DFT results

Calculations on ScIrCoIn [F-43m] with PBEsol yield a unit cell dimension a of 6.274 Å.
With r²SCAN, we obtain for K2SrSnBr6 [R3] a unit cell dimension a of 8.034 Å and a length of lattice vector c of 20.37 Å.